melt-quenched amorphous InGaZnO4 (quench rate 3 K/ps), Ga atom (bonded to 4 O; 3.86 Å from the defect) at an O vacancy with one H 3.7 Å away (charge -1; as H on metal; the missing O was bonded to 1 In, 1 Ga and 2 Zn; the metals nearest to the vacant site are Ga at 1.2 Å, Ga at 1.7 Å, Ga at 2.8 Å, Zn at 3.0 Å and In at 3.3 Å)
functional: r²SCAN
remark: not checked against measurements; a learned potential made the glass; it may ionize in a larger cell; metals trap two of the electrons, and in HSE06 such forms are almost never as stable as charge +1; without the cell's charged background, about 0.2 eV higher per unit of positive charge; with the core hole its sign may differ
initial-state contribution to the Ga 1s binding energy shift from the average over Ga atoms in the defect-free film: -0.19 eV
ΔE_B(Ga 1s, initial state) with respect to the same site in the defect-free cell: 0.11 eV

hydroxylated hexagonal La2O3(0001) with a surface OH concentration of 10.0 × 10¹⁴ cm⁻², reaction OH* + EtSH → SEt* + H2O (surface group's replacement), 1.20 nm² cell
functional: ωB97M-V//r²SCAN+rVV10
remark: not checked against measurements; a barrierless path may exist; a higher saddle may lie on the way; a lower path may exist; the product isn't quite the equation's; the saddle covers only a later part of the step; the saddle covers only part of the step
reverse barrier from an intermediate: 0.11 eV

Ru(0001), with a quarter layer of O in hcp hollows (2×2), band of the Pt-C stretch of CH3 bonded to Pt (one mode per cell) at the reacting site after the step Pt(MeCp)Me3 → Pt(MeCp)Me2* + Me*, 1.0 nm² cell
functional: r²SCAN+rVV10
remark: such values missed their lab check in r2SCAN+rVV10; the product may have lower forms
harm. freq.: 534 1/cm
harmonic frequency of the deuterated isotopologue (D replacing H): 491 1/cm

amorphous InGaZnO_x (In/Ga/Zn molar ratio 2/1/2), O atom (bonded to 3 In and 1 Ga at 1.86 to 2.35 Å), defect-free, quenched sample 5
functional: HSE06 on r²SCAN geometries
remark: such values missed their lab check; a learned potential made the glass; the sign means little, as η is near 1
¹⁷O C_Q: -2.29 MHz

RhH(PF3)4 on H-precovered Rh(111) (7.6 H/nm²), 1.57 nm² cell
functional: rev-vdW-DF2
minimum Rh(ads)-Rh(surf) bond distance: 2.88 Å
shortest P–Rh bond length between adsorbate and surface: 2.25 Å
shortest H–Rh bond length between adsorbate and surface: 1.78 Å
largest Rh-P bond length inside the adsorbate: 2.49 Å
largest F-P bond length inside the adsorbate: 1.67 Å
r(Rh–H) within the adsorbate: 1.81 Å

amorphous InGaZnO_x (In/Ga/Zn molar ratio 3/1/1), O atom (bonded to 2 In and 2 Zn at 1.99 to 2.18 Å), defect-free, quenched sample 6
functional: HSE06 on r²SCAN geometries
remark: such values missed their lab check; a learned potential made the glass
¹⁷O C_Q: -2.10 MHz

the aqueous cleavage of the Sn-O bond of Sn(OH)3-OSn(OH)3 (a cluster model of SnO2) by OH⁻, 3 further explicit waters, etchant at 1 mol/L, hydrolysis
functional: r²SCAN-D4/SMD//B3LYP-D4
remark: this method missed its lab check; includes the metal's uptake of water; the metal may hold too few waters; forms with a further bridge, which can be much lower, were left out
Gibbs free energy of the reactant complex relative to the separated reactants at 25 °C: -160.9 kJ/mol
transition-state Gibbs energy with respect to the separated reactants (Sn–O scission, 25 °C): -115.5 kJ/mol
product-complex free energy at 25 °C, referenced to the free reactants: -117.1 kJ/mol

reaction Ni(CH2CHCH2)Cp(g) → Ni(s) + CpH(g) + 1/3 CH3CHCH2(g) + C2H2(g)
functional: r²SCAN+rVV10//rev-vdW-DF2
remark: this method missed its lab check, putting depositions too far uphill
reaction energy (electronic): 1.82 eV
Gibbs free energy of reaction at 200 °C and 1 bar partial pressure of each gas: 0.69 eV
Gibbs free energy of reaction at 300 °C and 1 bar partial pressure of each gas: 0.48 eV
Gibbs free energy of reaction at 400 °C and 1 bar partial pressure of each gas: 0.27 eV

4H-SiC (P63mc, no. 186), Ti_Si-Cl_C pair, 4H polytype, charge -1, spin 1, on the quasi-cubic site of C and the quasi-cubic site of Si, about Cs symmetry, nucleus: C with 4 Si at 1.87 to 1.89 Å, 4.04 Å from the atom with the most spin, mean of 2 alike
functional: r²SCAN on HSE06 geometries
remark: in a test radical the isotropic part was over 25% off the all-electron value
carbon-13 contact hyperfine coupling: 9.71 MHz
anisotropic ¹³C HFC A_aniso (A∥ = A_iso + 2A_aniso): 0.46 MHz

Pca2_1 ZrO2 (001) slab in vacuum (6 cation layers), polar axis c, 1×2 cell, with 2 × (OH⁻ added on the positive face and H⁺ added on the negative face), doped with 1 Y for Zr and 1 interstitial H per 53 Å² cell, dopants in the middle layers
functional: r²SCAN+rVV10
remark: not checked against measurements; sensitive to the arrangement of H; the k-mesh can miss a band edge
ionization potential of the positively poled surface: 6.67 eV
E_vac − E_VBM at the negative polar surface: 5.84 eV
depth of the conduction band minimum below the vacuum level of the positive polar face: 2.72 eV
electron affinity χ of the negatively poled surface: 1.89 eV
calculated band-gap energy (counting any surface states): 3.95 eV

gaseous OsCp2, name: bis(cyclopentadienyl)osmium
functional: G0W0@ωB97X-D3(BJ)//ωB97X-D3(BJ)
remark: not checked against measurements
ionisation energy of occupied level 7, counted from the highest, degenerate levels grouped: 14.0 eV
ionisation energy of occupied level 8, counted from the highest, degenerate levels grouped: 14.2 eV
ionisation energy of occupied level 9, counted from the highest, degenerate levels grouped: 17.3 eV
ionisation energy of occupied level 10, counted from the highest, degenerate levels grouped: 17.7 eV
ionisation energy of occupied level 11, counted from the highest, degenerate levels grouped: 17.9 eV
ionisation energy of occupied level 12, counted from the highest, degenerate levels grouped: 22.6 eV

the reaction Ni(tmeda)Cl* + Al(CH3)2Cl2* → Ni(tmeda)(CH3)Cl* + Al(CH3)Cl2* on Al-terminated Ni2Al3(10-11), tmeda: tetramethylethylenediamine
functional: rev-vdW-DF2
remark: this method missed its lab check; the barrier may be far too high, as the path may not begin at the reactant's lowest pose; further bonds break past the saddle
activation energy E_a (reference: reactants adsorbed separately): 1.65 eV

transition state in the aqueous cleavage of the Si-O bond of Si(CH3)(OH)2-OSiH3 (a cluster model of a low-k organosilicate) by water, 1 further explicit water, in pure water, direct path with no adduct; at this point: Si-O forms, Si-O breaks and 2 H transfers
functional: ωB97M-V/SMD//B3LYP-D4
Wiberg bond order between the central Si and the leaving O: 0.45
IAO atomic charge at the Si centre: 1.78 e
partial charge on the leaving oxygen from intrinsic atomic orbital analysis: -1.00 e
bond order (Wiberg) of the nascent Si–O bond: 0.58

amorphous Ga2O3, O atom (bonded to 3 Ga; 3.67 Å from the defect) at interstitial H (charge +1; as a hydroxyl; nearest metals Ga at 2.5 Å, Ga at 2.5 Å, Ga at 2.7 Å, Ga at 2.9 Å and Ga at 3.1 Å)
functional: HSE06 on r²SCAN geometries
remark: such values missed their lab check; a learned potential made the glass
¹⁷O C_Q: 6.00 MHz

alpha-quartz SiO2 (P3221), Ge on Si's site next to interstitial H, net spin 0 μB at charge +1 and 1 μB at charge 0
functional: HISS
remark: it has rearranged away from the named sites; one charge is never the lowest (negative U); such values missed their lab check
reorganisation energy λ for q = +1, starting at the q = 0 equilibrium geometry: 3.51 eV
reorganisation energy λ for q = 0, starting at the q = +1 equilibrium geometry: 2.76 eV

reconstructed, initially unterminated m-HfO2(001) with 2 F substituting for each O (0.9 per nm²), recoil ejection of Hf from the surface, kick along the outward normal to the Hf atom, which has 5 Hf-O and 1 Hf-F bonds to the surface and lies 1.20 Å below the highest atom, 1.06 nm² cell at 0 K, one trajectory after a recoil of 18.36 eV, the departing fragment being the kicked atoms with any ligands that hung on them, less any that have broken away
functional: r²SCAN molecular dynamics
kinetic energy of the departing fragment along the surface normal at t = 115.26 fs: 2.73 eV
kinetic energy of the departing fragment along the surface normal at t = 145.26 fs: 2.29 eV
kinetic energy of the departing fragment along the surface normal at t = 180.13 fs: 1.48 eV
kinetic energy of the departing fragment along the surface normal at t = 219.9 fs: 1.40 eV

precursor complex for the gas-phase IrH(CO)4 + SiCl2 → Ir(SiHCl2)(CO)4 insertion, singlet
functional: PW6B95-D3(BJ)//ωB97X-D3(BJ)
remark: not checked against measurements
H_rel (298 K, separated reactants as zero): -20.7 kJ/mol

amorphous InGaO_x (In/Ga = 2/1), In atom (bonded to 5 O; 3.63 Å from the defect) at an O vacancy holding one H (charge +1; as H on metal; the missing O was bonded to 2 In and 1 Ga; nearest metals Ga at 1.9 Å, In at 2.1 Å, In at 2.2 Å, In at 3.4 Å and In at 3.6 Å)
functional: r²SCAN
remark: not checked against measurements; a learned potential made the glass; without the cell's charged background, about 0.2 eV higher per unit of positive charge; with the core hole its sign may differ
initial-state contribution to the In 1s binding energy shift from the average over In atoms in the defect-free film: 0.15 eV
ΔE_B(In 1s, initial state) with respect to the same site in the defect-free cell: 0.06 eV

wurtzite GaN (P63mc, no. 186), Si_Ga-Li_Ga pair, charge +1, spin 1, about C1 symmetry, nucleus: Ga with 4 N at 1.92 to 1.95 Å, 1.95 Å from the atom with the most spin
functional: r²SCAN on HSE06 geometries
e²qQ/h for ⁶⁹Ga: 11.3 MHz
Voronoi spin population of the atom: -0.007 electrons

pristine iridium (111) substrate, C atom (in C9H15Pt; bonded to 3 H and Pt; C-Pt 2.04 Å; one of 2 alike) of the adsorbed product of the step Pt(MeCp)Me3 → C9H15Pt* + H* (Pt(MeCp)Me3 dissociates at a C-H bond of the ring's methyl), coverage 0.98 per nm²
functional: RPBE ΔSCF on r²SCAN+rVV10 geometries
remark: not checked against measurements; the product may have lower forms; a charge-transfer final state, so the main line may lie higher
C 1s binding energy plus the adsorbate-free surface's work function, minus the 1s binding energy of C bonded to 3 H and Pt in gas-phase Pt(MeCp)Me3: 0.29 eV

c-BN:Cd (F-43m) with Cd_B on 3.12% of B sites, 2.7×10²¹ cm⁻³, periodic array of neutral dopants, at the undoped r2SCAN lattice, no spin-orbit coupling
functional: LAK on r²SCAN geometries
remark: not checked against measurements; the valence band edge is ill-defined
energy of the lowest majority-spin VBM-derived level relative to the undoped VBM: -0.533 eV
share of the majority-spin VBM spectral weight carried by the lowest split level: 56 %
ΔE_VBM (doped − undoped, 2nd-lowest sublevel, maj. spin): 0.628 eV
majority-spin spectral weight of the second-lowest level of the split valence band edge: 37 %

pristine InAs(110) surface, reaction AlMe3 → AlMe2* + Me* (dissociative adsorption), 1.57 nm² cell
functional: transition-state theory on HSE06-D3(BJ)//r²SCAN+rVV10
remark: r2SCAN+rVV10 missed its lab check on barriers
log₁₀ of the first-order rate constant for reaction from the adsorbed state, in s⁻¹, at 100 °C: 5.8
log₁₀ of the first-order rate constant for reaction from the adsorbed state, in s⁻¹, at 200 °C: 7.4
log₁₀ of the first-order rate constant for reaction from the adsorbed state, in s⁻¹, at 300 °C: 8.4
log₁₀ of the first-order rate constant for reaction from the adsorbed state, in s⁻¹, at 400 °C: 9.1

the reaction Ni(CH2CHCH2)(Cp)* → Ni(Cp)* + CH2CHCH2* on Al/Ni-terminated NiAl(110) precovered with 10.7 H per nm², 0.94 nm² cell
functional: harmonic transition-state theory on r²SCAN+rVV10//rev-vdW-DF2
remark: the same calculation in rev-vdW-DF2 missed its lab check on clean surfaces' barriers; DFT didn't follow the whole path; may be too fast, as any rise to the separated fragments isn't counted
base-10 logarithm of the forward reaction rate constant in s⁻¹ at 200 °C: 3.2
base-10 logarithm of the forward reaction rate constant in s⁻¹ at 300 °C: 4.8
base-10 logarithm of the forward reaction rate constant in s⁻¹ at 400 °C: 5.9
log10 of the unblocked reaction probability per gas-surface encounter at 300 °C (no blocking by the layer): -7.0

amorphous In-Zn oxide (In:Zn = 1:2), Zn atom (bonded to 4 O; 2.98 Å from the defect) at an O vacancy holding one H (charge -1; as H on metal; the missing O was bonded to 2 In and 2 Zn; nearest metals Zn at 1.9 Å, In at 1.9 Å, Zn at 2.4 Å, In at 2.6 Å and Zn at 3.0 Å)
functional: LAK on r²SCAN geometries
remark: such values missed their lab check; a learned potential made the glass; it may ionize in a larger cell; metals trap two of the electrons, and in HSE06 such forms are almost never as stable as charge +1
C_Q(⁶⁷Zn): 18.4 MHz

aqueous F⁻/NH4⁺ cleavage of the Ge–Ge bond in GeH(OH)2–GeH3, a cluster model for germanium, 3 further explicit waters, etchant at 1 mol/L, its parts already together, direct path with no adduct
functional: ωB97M-V/C-PCM//B3LYP-D4
remark: this method missed its lab check; the change with temperature is unreliable; ωB97M-V's barriers for Ge and SiGe are far above those from measured etch rates
log₁₀(k_TST/s⁻¹) per bond (80 °C, [preassociated etchant] = 1 M): -5.7

H diffusion along the coincidence interface of Cu(111) with two sheets of graphene, matched at 12:13 surface cells, rotated by 16.1°, graphene strained by -1.5% and -1.5%
functional: r²SCAN+rVV10
remark: the same calculation in r2SCAN missed its lab check; an idealized interface
substitutional H energy relative to the most stable H site there: 1.03 eV
energy difference between interstitial H and the most stable state of H there: 0.00 eV

aqueous SiF-O at a bridgehead of the cage Si(OSiH2O)3SiH, before any attack on the bond shown by the dash
functional: ωB97M-V/SMD//B3LYP-D4
Wiberg bond order between the central Si and the leaving O: 0.74
IAO atomic charge at the Si centre: 2.01 e
partial charge on the leaving oxygen from intrinsic atomic orbital analysis: -1.01 e
HOMO eigenvalue: -10.830 eV
orbital energy of the possibly diffuse LUMO: 0.785 eV

clean TiO2-terminated tetragonal SrTiO3(001) surface after substitution of 7.4 O nm⁻² by 2 F each, 1.21 nm² cell
functional: r²SCAN+rVV10
remark: a rebuilt layer, which a real surface needn't reach; the slab may be too thin
shift of the vacuum level from the unmodified surface, relative to the potential deep in the slab: -0.02 eV

the gas-phase dissociative electron attachment e⁻ + Cr(C2H4)(CO)4 → Cr(C2H4)(CO)3⁻ + CO
functional: ωB97M-V//ωB97X-D3(BJ)
remark: not checked against measurements; the double hybrid and the other functionals disagree
thermochemical threshold at 0 K: 0.01 eV

pristine cobalt (0001) substrate, surface Co atom (bonded to 9 Co, and to Ga of the adsorbate; level with the adsorbate-free surface's top heavy atom; one of 2 alike) beside intact adsorbed GaMe3, coverage 1.19 per nm²
functional: RPBE ΔSCF on r²SCAN+rVV10 geometries
remark: its lab check passed, but had no case like this; its calibration, in a metal, may not carry over; at best metastable, as a reacted form is lower; about the mean of a spin-split line
Co 2p3/2 binding energy (referenced to the Fermi level, calibrated to one measured line): 778.15 eV

SiI3OCH3* → CH3O* + SiI3* on the Si-terminated HfSi(210) surface (b < c < a)
functional: harmonic transition-state theory on rev-vdW-DF2
remark: this method missed its lab check on barriers; the path may rise further; it probably has a faster way to split; only an estimate, as no saddle converged
log₁₀ of the surface reaction probability per collision from the gas phase at 300 °C: 0.0

the gas-phase protolysis GeCl2I2 + HI → GeClI3 + HCl
functional: ωB97M-V//ωB97X-D3(BJ)
Eckart tunneling coefficient of the highest-lying transition state at 100 °C: 1.1
Eckart tunneling coefficient of the highest-lying transition state at 200 °C: 1.1
Eckart tunneling coefficient of the highest-lying transition state at 300 °C: 1.1
Eckart tunneling coefficient of the highest-lying transition state at 400 °C: 1